Computed values

Calculations on an O atom (neighbours Zn at 1.85 Å (which has 4 O), In at 2.01 Å (5 O), In at 2.08 Å (5 O)) in non-crystalline InGaZnO4 (non-defective cell, melt-quench realization 4, spectrum broadened by 1 eV, photon energies calibrated using the experimental ZnO peak) with r2SCAN with a full core hole (remark: not checked against measurements; a learned potential made the glass) yield an O K-edge absorption intensity at the top of peak 1 of 3 (as a cross section) of 0.92 Mb, an O K-edge absorption cross section at the 2nd of 3 peaks of 0.67 Mb and an O K-edge XANES intensity at the top of peak 3 of 3 (as a cross section) of 0.50 Mb.